DFT results

Pt2Si in I4/mmm, -1% uniaxial strain along [001] | HSE06 | calculated energy band gap 0.00 eV
GeTaSi₂C₃Sn in No. 8 | PBEsol | formation energy per atom 0.38 eV atom⁻¹
hexagonal close-packed Ti, +2.4% (10-10) biaxial strain, out-of-plane dimension fixed | vdW-DF | min. optical phonon freq. at Γ (imag. as negative) 127.5 cm⁻¹
Sb₂Te₃ in No. 11 | r2SCAN | calculated direct gap E_g,dir 0.487 eV
MgY3N in Pm-3m | HSE06 | isotropic Poisson ratio (VRH) 0.238 | longitudinal wave velocity of the polycrystalline aggregate 5.691 km s⁻¹ | transverse wave speed c_T in a polycrystalline solid 3.337 km s⁻¹ | Debye temperature derived from elastic moduli 385.9 K
AgCuCdSnSe₂S₂ in No. 1 | rev-vdW-DF2 (remark: doubtful: the gap is so narrow that the bands may be crossed or inverted) | calculated energy band gap 0.03 eV
GaB2NP2 in P3m1 | PET-MAD-S 1.6 (machine-learned potential) | formation energy per atom -0.53 eV atom⁻¹
K₂CaCdSb₂ in No. 115 | DD-r²SCANH | calculated energy band gap 1.67 eV
KInSi₂O₆ in No. 15 | AK13 (remark: doubtful) | m_h* (harmonic average over directions) 4.051 m0
ZnSe in Fm-3m, +3% biaxial strain in the (001) plane, other dimensions held | HSE06 | electronic density of states near the Fermi level (within about 0.2 eV) 0.175 states/eV per atom | avg. Fermi velocity v_F 3.716 10⁵ m/s | strain energy 17.34 meV per atom | half-trace of the in-plane stress tensor (compression negative) 4.460 GPa
TaRh in No. 123 | PBEsol | mean atomic volume 15.4 Å³/atom
WNi₂Al in No. 194 | SevenNet-0 (machine-learned potential) (remark: without LO-TO splitting) | maximum zone-center phonon frequency (no LO-TO splitting) 384 cm⁻¹
Ti₄PtZn in No. 65, with the lattice vectors of Hf₄PtZn | r2SCAN | min. optical phonon freq. at Γ (imag. as negative) -69.49 cm⁻¹
Al₅AsSb₄ in No. 119 | r2SCAN | formation energy per atom -0.31 eV atom⁻¹
Nb₂ZnCl₆ in No. 12 | rVV10 | formation energy per atom -1.27 eV atom⁻¹
B3 BeSe, +4.5% shear deformation between [001] and [110] | PBEsol | calculated energy band gap 2.25 eV [expt.: unstrained BeSe (adamantine, F-43m): band gap 4.3 eV (300 K)]